Computed values

| crystal | symmetry | functional | result | experiment |
|---|---|---|---|---|
| C6H8O2N3Cl | P21/c | G₀W₀@r²SCAN | calculated lowest direct energy gap at the G0W0 level including spin–orbit interaction 5.01 eV; calculated energy of the minimum direct gap above Eg in G₀W₀ with SO coupling 0.01 eV | - |
| magnesium orthogermanate | #227 | a learned potential, Reuss's bound at 300 K, on a structure that the potential relaxed and DFT didn't | bulk modulus in the Reuss approximation at 300 K computed with a machine-learned force field 175.6 GPa | bulk modulus = 179 GPa (spinel, single crystal, 298 K, adiabatic) |
| RbLiCdO2 | #12 | DFT (r2SCAN) | compression modulus 53 GPa | - |
| MoCoAs | #62 | DFT (r2SCAN) | site magnetic moment (max.) 0.72 Bohr magnetons; saturation magnetisation μ_0M_s 0.02 T; absolute DOS spin polarization at EF 37 % | - |